compound & symmetry & method & ΔH$_f$ [eV per atom] \\
\hline
Mg$_5$Mn$_2$Se$_3$Te$_4$ & R3m & r²SCAN & -1.1 \\